- the gas-phase reaction Ti(N(CH3)2)4 + C6H5OH → Ti(OC6H5)(N(CH3)2)3 + HN(CH3)2, second reactant: a molecular model of a phenolic hydroxyl; surface modeled: an oxidised carbon mask, or a resist: ωB97X-D3(BJ) reaction entropy at 298 K and 1 bar -1.7 J/(mol K), zero-point contribution to the reaction enthalpy 3.4 kJ/mol
- gas-phase ligand exchange between ScCl<sub>3</sub> and AlH(CH<sub>3</sub>)<sub>2</sub> to form ScHCl<sub>2</sub> and Al(CH<sub>3</sub>)<sub>2</sub>Cl: ωB97X-D3(BJ) reaction entropy at 298 K and 1 bar 11.2 J/(mol K), zero-point contribution to the reaction enthalpy -2.1 kJ/mol
- oxo-transfer reaction MoI<sub>4</sub> + N<sub>2</sub>O → MoOI<sub>4</sub> + N<sub>2</sub> in the gas phase: ωB97X-D3(BJ) reaction entropy at 298 K and 1 bar 0.3 J/(mol K), zero-point contribution to the reaction enthalpy -7.1 kJ/mol
- the gas-phase ligand exchange Ir(CH2CHCH2)(CO)3 + AlH3 → IrH(CO)3 + AlH2(CH2CHCH2): ωB97X-D3(BJ) reaction entropy at 298 K and 1 bar 44.4 J/(mol K), zero-point contribution to the reaction enthalpy 2.0 kJ/mol
- addition reaction MoO<sub>2</sub>Cl<sub>2</sub> + SiH<sub>4</sub> → MoO(SiH<sub>3</sub>)(OH)Cl<sub>2</sub> in the gas phase: ωB97X-D3(BJ) reaction entropy at 298 K and 1 bar -133.1 J/(mol K), zero-point contribution to the reaction enthalpy 13.7 kJ/mol
- gas-phase oxidative addition Ru(CH3)Cp(CO) + NH3 → RuH(CH3)(NH2)Cp(CO): ωB97X-D3(BJ) (remark: a species has a lower, rearranged form) reaction entropy at 298 K and 1 bar -163.0 J/(mol K), zero-point contribution to the reaction enthalpy 8.3 kJ/mol
- the gas-phase ligand exchange IrCp(CO)2 + AlCl3 → IrCl(CO)2 + AlCpCl2: ωB97X-D3(BJ) reaction entropy at 298 K and 1 bar 35.5 J/(mol K), zero-point contribution to the reaction enthalpy -1.1 kJ/mol
- gas-phase protolysis Si(CH3)3(N(CH3)2) + N2H4 → Si(CH3)3(NHNH2) + HN(CH3)2: ωB97X-D3(BJ) reaction entropy at 298 K and 1 bar 12.6 J/(mol K), zero-point contribution to the reaction enthalpy -0.2 kJ/mol
- gas-phase reaction MoO2Br2 + SiH3OH → MoO(OSiH3)(OH)Br2, second reactant: a molecular model of a lone silanol, in its smallest model; surface modeled: silica: ωB97X-D3(BJ) reaction entropy at 298 K and 1 bar -161.3 J/(mol K), zero-point contribution to the reaction enthalpy 5.2 kJ/mol
- gas-phase ligand exchange between MoO<sub>2</sub>Cl<sub>2</sub> and Al(C<sub>2</sub>H<sub>5</sub>)<sub>3</sub> to form MoO<sub>2</sub>(C<sub>2</sub>H<sub>5</sub>)Cl and Al(C<sub>2</sub>H<sub>5</sub>)<sub>2</sub>Cl: ωB97X-D3(BJ) reaction entropy at 298 K and 1 bar 12.6 J/(mol K), zero-point contribution to the reaction enthalpy 1.7 kJ/mol
- gas-phase proton-transfer reaction AlCl3 + CH3OH → Al(CH3O)Cl2 + HCl: ωB97X-D3(BJ) reaction entropy at 298 K and 1 bar -1.7 J/(mol K), zero-point contribution to the reaction enthalpy -9.8 kJ/mol
- abstraction MoCl<sub>5</sub>(g) + CH<sub>3</sub>(g) → MoCl<sub>4</sub>(g) + CH<sub>3</sub>Cl(g): ωB97X-D3(BJ) reaction entropy at 298 K and 1 bar 2.7 J/(mol K), zero-point contribution to the reaction enthalpy 17.0 kJ/mol
- gas-phase reaction Si(CH3)3(NHSi(CH3)3) + cyclo[OSiH2OSiH2] → Si(CH3)3(NHSiH2OSiH2OSi(CH3)3), second reactant: a molecular model of a siloxane ring of two Si; surface modeled: silica: ωB97X-D3(BJ) reaction entropy at 298 K and 1 bar -153.9 J/(mol K), zero-point contribution to the reaction enthalpy 6.2 kJ/mol
- gas-phase oxidative addition Ir(MeCp) + SiH2Cl2 → Ir(SiH2Cl)(MeCp)Cl: ωB97X-D3(BJ) reaction entropy at 298 K and 1 bar -185.3 J/(mol K), zero-point contribution to the reaction enthalpy 7.3 kJ/mol
- gas-phase silylation Ir(acac)(CO)2 + SiH4 → Ir(SiH3)(CO)2 + Hacac, Hacac: acetylacetone (enol), acac: acetylacetonate: ωB97X-D3(BJ) reaction entropy at 298 K and 1 bar 65.2 J/(mol K), zero-point contribution to the reaction enthalpy 6.0 kJ/mol
- gas-phase ligand exchange between RhCl(CO)<sub>2</sub> and BH<sub>3</sub> to form RhH(CO)<sub>2</sub> and BH<sub>2</sub>Cl: ωB97X-D3(BJ) reaction entropy at 298 K and 1 bar 22.5 J/(mol K), zero-point contribution to the reaction enthalpy -0.4 kJ/mol
- gas-phase silylation Si(CH3)3(N(CH3)2) + SiH4 → CH3Si(CH3)2SiH3 + HN(CH3)2: ωB97X-D3(BJ) reaction entropy at 298 K and 1 bar 26.4 J/(mol K), zero-point contribution to the reaction enthalpy 9.4 kJ/mol
- gas-phase insertion MoH2Cp2 + SiH2 → MoH(SiH3)Cp2: ωB97X-D3(BJ) reaction entropy at 298 K and 1 bar -160.6 J/(mol K), zero-point contribution to the reaction enthalpy 17.6 kJ/mol
- gas-phase oxidative addition CoCp(CO) + HI → CoHCpI(CO): ωB97X-D3(BJ) reaction entropy at 298 K and 1 bar -164.1 J/(mol K), zero-point contribution to the reaction enthalpy 15.5 kJ/mol
- gas-phase ligand exchange Ru(EtCp)2 + AlCl3 → Ru(EtCp)Cl + Al(EtCp)Cl2: ωB97X-D3(BJ) reaction entropy at 298 K and 1 bar 47.7 J/(mol K), zero-point contribution to the reaction enthalpy -1.9 kJ/mol
- gas-phase reaction HfI4 + cyclo[OSiH2OSiH2OSiH2] → Hf(OSiH2OSiH2OSiH2I)I3, second reactant: a molecular model of a siloxane ring of three Si; surface modeled: silica: ωB97X-D3(BJ) (remark: the new group bends back onto the metal, which a surface may not allow; the bond is only partly broken in the product) reaction entropy at 298 K and 1 bar -147.8 J/(mol K), zero-point contribution to the reaction enthalpy 0.2 kJ/mol
- gas-phase ligand exchange between Si(CH<sub>3</sub>)<sub>3</sub>(N(CH<sub>3</sub>)<sub>2</sub>) and BH<sub>3</sub> to give SiH(CH<sub>3</sub>)<sub>2</sub>(N(CH<sub>3</sub>)<sub>2</sub>) and BH<sub>2</sub>CH<sub>3</sub>: ωB97X-D3(BJ) reaction entropy at 298 K and 1 bar 29.8 J/(mol K), zero-point contribution to the reaction enthalpy 3.0 kJ/mol
- gas-phase protolysis MoH2Cp2 + CH3OH → MoH2(CH3O)Cp + CpH: ωB97X-D3(BJ) reaction entropy at 298 K and 1 bar 39.2 J/(mol K), zero-point contribution to the reaction enthalpy -7.0 kJ/mol
- the gas-phase oxidative addition CoCp(CO) + CH3CH2I → Co(C2H5)CpI(CO): ωB97X-D3(BJ) reaction entropy at 298 K and 1 bar -199.1 J/(mol K), zero-point contribution to the reaction enthalpy 9.5 kJ/mol
- the gas-phase protolysis SiHCl3 + CH3CH(CH3)OH → SiHCl2OCH(CH3)2 + HCl: ωB97X-D3(BJ) reaction entropy at 298 K and 1 bar -23.1 J/(mol K), zero-point contribution to the reaction enthalpy -9.4 kJ/mol
- vapor-phase SiCl<sub>2</sub> insertion into a bond of MoO<sub>2</sub>F<sub>2</sub> producing MoO<sub>2</sub>(SiCl<sub>2</sub>F)F: ωB97X-D3(BJ) (remark: a species has a lower, rearranged form) reaction entropy at 298 K and 1 bar -158.6 J/(mol K), zero-point contribution to the reaction enthalpy 5.7 kJ/mol
- silyl-transfer reaction WBr5 + Si2H6 → W(SiH3)Br4 + SiH3Br in the gas phase: ωB97X-D3(BJ) reaction entropy at 298 K and 1 bar 8.1 J/(mol K), zero-point contribution to the reaction enthalpy 3.5 kJ/mol
- gas-phase ligand exchange between ScCl<sub>3</sub> and Si<sub>2</sub>H<sub>6</sub> to form ScHCl<sub>2</sub> and SiH<sub>3</sub>SiH<sub>2</sub>Cl: ωB97X-D3(BJ) reaction entropy at 298 K and 1 bar 26.7 J/(mol K), zero-point contribution to the reaction enthalpy -4.7 kJ/mol
- the gas-phase protolysis MoH2Cp2 + N2H4 → MoH(NH2NH)Cp2 + H2: ωB97X-D3(BJ) reaction entropy at 298 K and 1 bar -37.3 J/(mol K), zero-point contribution to the reaction enthalpy -20.3 kJ/mol
- the gas-phase ligand exchange AlF3 + Al(CH3)2Cl → AlClF2 + Al(CH3)2F: ωB97X-D3(BJ) reaction entropy at 298 K and 1 bar 12.6 J/(mol K), zero-point contribution to the reaction enthalpy -0.4 kJ/mol
- gas-phase ligand exchange between NbBr<sub>5</sub> and BH<sub>3</sub> to form NbHBr<sub>4</sub> and BH<sub>2</sub>Br: ωB97X-D3(BJ) reaction entropy at 298 K and 1 bar 27.5 J/(mol K), zero-point contribution to the reaction enthalpy 3.9 kJ/mol
- gas-phase reaction of WF6 with (CH3)2NNH2 to form W(CH3N(CH3)NH)F5 by proton transfer and HF elimination: ωB97X-D3(BJ) reaction entropy at 298 K and 1 bar -15.2 J/(mol K), zero-point contribution to the reaction enthalpy -7.4 kJ/mol